## (111) surface of silicon with every outermost atom terminated by a single hydrogen atom, etch step (*Si)3Si• + CHF3(g) → (*Si)3SiF + CHF2(g) (the dangling bond taking F from CHF3), 1.15 nm² surface cell
HSE06-D3(BJ)//r2SCAN+rVV10 results
remark: its k-points omit Γ, so the gap may be too wide
E_LUMO of the reacted slab (E_vac = 0, any gas product removed): -3.66 eV